First-principles data

When the (31-2) surface of Ti1 V4 W1 [C2/m, No. 12] is calculated with r²SCAN, the surface energy is 2.54 J/m2.
When the (10-11) surface of Al3 Ni1 Zr2 [R-3m, No. 166] is calculated with r²SCAN, the surface energy is 1.88 J/m2.
When the (201) surface of Mo17 N36 Os1 [Cm, No. 8] is calculated with r²SCAN (remark: may be polar), the surface energy is 2.12 J/m2.
We ran r2SCAN+rVV10 on the (101) surface of O22 Pb18 Si1 Ti1 [I4, No. 79] and found that its surface energy is 0.56 J/m2.
We ran r²SCAN on the (20-21) surface of Rh3 Si2 Sm1 [P6/mmm, No. 191] and found that its surface energy is 1.74 J/m2.
We ran r²SCAN on the (010) surface of Ag1 As1 Mo1 O6 [P2₁2₁2₁, No. 19] and found that its surface energy is 0.33 J/m2.
When the (010) surface of Ag2 S2 Si1 Te1 [Imm2, No. 44] is calculated with r2SCAN+rVV10, the surface energy is 0.38 J/m2.
We ran r2SCAN+rVV10 on the (110) surface of Ag3InI6 [P21] and found that its surface energy is 0.20 J/m2.
We ran r²SCAN on the (001) surface of Ge1 Mg3 Te16 Zn12 [I-4m2, No. 119] and found that its surface energy is 0.39 J/m2.
When the (10-13) surface of Ni3 Si1 W2 [P6₃/mmc, No. 194] is calculated with r²SCAN, the surface energy is 3.11 J/m2.
We ran r²SCAN on the (10-2) surface of Ca1 Nb1 O4 [P2₁/c, No. 14] and found that its surface energy is 0.73 J/m2.
We ran r²SCAN on the (130) surface of La3 Pt2 Si3 [Cmcm, No. 63] and found that its surface energy is 1.01 J/m2.
We ran r²SCAN on the (110) surface of O24 Pb7 Sr1 Ti4 Zr4 [Fmm2, No. 42] and found that its surface energy is 1.18 J/m2.
We ran r²SCAN on the (10-14) surface of As1 Cu1 Ge1 Te1 [R3m, No. 160] and found that its surface energy is 0.46 J/m2.
When the (40-1) surface of Br4 Cd1 Mg1 [C2/m, No. 12] is calculated with r²SCAN, the surface energy is 0.12 J/m2.
When the (110) surface of C2 N3 Zr8 [C2/m, No. 12] is calculated with r²SCAN, the surface energy is 2.13 J/m2.